Simulation summary

Fe5CoPd4 (Pmmm)
functional: HSE06 hybrid DFT
net magnetization: 1.96 Bohr magnetons per atom

Ta2Nb6AsP7 (Pm), neutral V_Nb defect (site 6 of 6), vs. pure elements, 32 atoms/cell
functional: BEEF-vdW
E_form: 4.32 eV

SrCaSi (P31m), Zn_Si defect (next to 6 Ca and 3 Sr), substituted fraction x = 1/9
functional: HSE06 hybrid DFT
remark: doubtful
computed largest Eg near the Fermi energy: 0.313 eV
computed E_LUMO − E_HOMO: 0.313 eV

Y5Ag (P4/mmm)
functional: r2SCAN+SOC
DOS near EF (about ±0.4 eV): 1.455 states/eV per atom

SnGeBi2Se5 (Cm), (010) surface, 5.8 Å film
functional: optB86b-vdW
electron affinity χ: 3.64 eV

Ca4YIn5 (P4/mmm), (110) surface plane, 10.7-Å-thick slab
functional: r2SCAN+D3(BJ)+SOC
E_vac − EF: 3.36 eV

Nb3SBr7 (P3m1), two-dimensional crystal, 3-layer stack
functional: HSE06+D3(BJ)
remark: doubtful: the run may have ended in a false, metastable or unconverged electronic or spin state
E_vac − E_VBM: 6.54 eV

Rb2NiH4 (I4/mmm), (100) surface plane, 5.9-Å-thick slab
functional: r2SCAN meta-GGA
surface energy σ: 0.23 J m-2